Within SevenNet-0 (machine-learned potential), ordered Si0.75Ge0.25O2 in Immm, orthorhombic is found to have a mean atomic volume of 8 Å3/atom. CoNiTi2O6 in R3, rhombohedral was studied in DFT (r2SCAN) (remark: not the ground state; doubtful), where its hole effective mass (harmonic mean over directions) equals 6.748 m₀.